First-principles data

[r2SCAN] amorphous InGaZnO4 (cooled at 270 K/ps), O atom (bonded to 1 In and 2 Zn; 3.49 Å from the defect) at interstitial H (charge +1; as a hydroxyl; nearest metals In at 2.4 Å, In at 2.6 Å, Zn at 2.8 Å, Zn at 2.8 Å and Ga at 2.8 Å) (remark: such values missed their lab check; a learned potential made the glass): ¹⁷O quadrupolar coupling constant C_Q = 2.54 MHz, electric field gradient asymmetry parameter = 0.47